Ti2RuSi2 [P4/mbm, tetragonal]; PET-MAD-S 1.6 (machine-learned potential); shear modulus (Hill average): 90.36 GPa; Young's modulus (Hill average): 226.9 GPa; elastic constant C11: 271.9 GPa; elastic constant C12: 108.5 GPa; elastic constant C13: 116.8 GPa; elastic constant C33: 184.7 GPa
CaAl2Te4 [P4/nbm, tetragonal]; PET-OMat-S (machine-learned potential); shear modulus (Hill average): 11.94 GPa; Young's modulus (Hill average): 30.89 GPa; elastic constant C11: 31.20 GPa; elastic constant C12: 24.66 GPa; elastic constant C13: 12.10 GPa; elastic constant C33: 69.03 GPa
Ru3Co5 [Pmm2, orthorhombic]; MACE-MPA-0 (machine-learned potential); shear modulus (Hill average): 111.5 GPa; Young's modulus (Hill average): 288.3 GPa; highest zone-centre vibration of the computed cell: 237.8 cm⁻¹; Poisson's ratio (Hill average): 0.293; longitudinal speed of sound in a polycrystal: 6.102 km/s; transverse speed of sound in a polycrystal: 3.299 km/s
In3GaTe4 [R-3m, rhombohedral]; PET-MAD-S 1.6 (machine-learned potential); shear modulus (Hill average): 18.01 GPa; Young's modulus (Hill average): 46.82 GPa; elastic constant C11: 61.73 GPa; elastic constant C12: 24.65 GPa; elastic constant C13: 29.76 GPa; elastic constant C33: 59.44 GPa
Ta4Se3S3 [Pm]; PET-OMat-S (machine-learned potential); shear modulus (Hill average): 45.06 GPa; Young's modulus (Hill average): 114.5 GPa; highest zone-centre vibration of the computed cell: 381.5 cm⁻¹; Poisson's ratio (Hill average): 0.270; longitudinal speed of sound in a polycrystal: 3.968 km/s; transverse speed of sound in a polycrystal: 2.226 km/s
BaIn2P2 [C2/m]; r²SCAN; shear modulus (Hill average): 34.30 GPa; Young's modulus (Hill average): 84.68 GPa; Poisson's ratio (Hill average): 0.234; longitudinal speed of sound in a polycrystal: 4.418 km/s; transverse speed of sound in a polycrystal: 2.602 km/s; elastic Debye temperature: 282.3 K
ZnTeO3 [Pnma, orthorhombic]; HSE06; shear modulus (Hill average): 43.09 GPa; Young's modulus (Hill average): 106.8 GPa; Poisson's ratio (Hill average): 0.239; longitudinal speed of sound in a polycrystal: 4.400 km/s; transverse speed of sound in a polycrystal: 2.576 km/s; elastic Debye temperature: 368.2 K
Au7Cd3 [C2/m, monoclinic]; PET-MAD-S 1.6 (machine-learned potential); shear modulus (Hill average): 15.99 GPa; Young's modulus (Hill average): 45.67 GPa; highest zone-centre vibration of the computed cell: 137.2 cm⁻¹; Poisson's ratio (Hill average): 0.428; longitudinal speed of sound in a polycrystal: 2.854 km/s; transverse speed of sound in a polycrystal: 1.014 km/s